{"formula": "the hcp Ru(0001) / about 5 Å of melt-quenched TiN / hcp Ru(0001) junction", "case": "the lowest in energy of 3 small samples, listed from the bottom up, close-packed rows parallel", "xc": "r2SCAN", "remark": "this method missed its lab check; a learned potential made the glass; the film has reacted with the leads", "rigid W_sep at the weakest rigid cut [J/m2]": 4.25, "relaxed work of separation at the weakest rigid cut [J/m2]": 3.19, "rigid work of adhesion of the bottom Ru/TiN interface [J/m2]": 4.25, "unrelaxed work of separation of the TiN/upper Ru interface [J/m2]": 4.74}
{"formula": "wurtzite GaN doped with 25% Sc on the cation sites", "case": "(0001)-oriented film at +3% biaxial strain, single Ga₃₆Sc₁₂N₄₈ special quasirandom structure, lowest unconstrained polarization-switching path found for 48 formula units", "xc": "r2SCAN", "remark": "not checked against measurements", "ΔE_sw (switching barrier) [meV per formula unit]": 72.7}
{"formula": "β-Si₃N₄(0001) slab carrying 6.0 OH and 6.0 NH surface groups per nm²", "case": "reaction Ru(PhEt)(Et-chd) → RuC8H12(H)* + C8H10* (addition of the surface's N-H to its Et-chd ligand and its Ru, with what it took from the surface in brackets, in which further bonds part too; Ru(PhEt)(Et-chd) = (1-ethyl-1,4-cyclohexadiene)(ethylbenzene)ruthenium), 1.50 nm² supercell", "xc": "ωB97M-V//r2SCAN+rVV10", "remark": "r2SCAN+rVV10 missed its lab check on barriers; a higher saddle may lie on the way; a lower path may exist; a spin crossing wasn't calculated; the slab has a lower form", "ΔE‡ (from the adsorbed state) [eV]": 2.80, "ΔE_TS (vs. separated reactants) [eV]": 1.78}
{"formula": "gaseous Cd2(S2CNEt2)4 in the saturated vapor over solid Cd2(S2CNEt2)4", "case": "molecular crystal, space group P21/c, Z = 2 in the primitive cell", "xc": "rev-vdW-DF2", "remark": "this method missed its lab check on differences between like compounds; melting and decomposition are ignored; this method overstates metal-organics' vapor pressures, on average over tenfold; this functional's sublimation energies depend on the pseudopotentials", "mole fraction x at the 1 Torr vapor-pressure temperature": 4e-05}